First-principles data

Q: What does r2SCAN+rVV10 with independent particles and HSE06's gap give for Hg₃SnF₆ in R3̄?
A: The high-frequency dielectric constant ε_∞ in the independent-particle approximation is 4.32, the spread in the absorption edge across light polarizations is 0.08 eV, the photovoltaic efficiency limit for an absorber thickness of 500 nm is 1.9 % and the linear absorption coefficient at a wavelength of 589 nm is 0.00 per μm.

Task: estimate the vdW-DF3-opt2 result for ZrP2O7 in R-3.
Answer: net spin moment 0.00 Bohr magnetons per atom

Task: estimate the r2SCAN with independent particles and HSE06's gap, at long wavelengths result for Ba₂MgMoN₄ in P3₁21.
Answer: Δn(ω→0) in the IPA 0.038 and long-wavelength refractive index (IPA) 2.33

Task: estimate the r2SCAN meta-GGA result for Hg₂ZrF₆ in R3.
Answer: V/N 17.7 Å³/atom

Q: What does r2SCAN meta-GGA give for IrBeAl in P4/nmm?
A: The heat of formation is -0.64 eV atom⁻¹.

Task: estimate the r2SCAN+rVV10 result for KCa₂YO₄ in Cmmm.
Answer: crystal density 3.85 g/cc and atomization energy per atom 5.77 eV atom⁻¹

Q: What does HSE06 hybrid DFT give for AgBiTi₂O₆ in R3?
A: The heat of formation is -2.16 eV atom⁻¹.

Q: What does r2SCAN meta-GGA give for RbNaTa₂O₆ in R3m (remark: without LO-TO splitting)?
A: The ω_max(Γ) is 929 cm-1.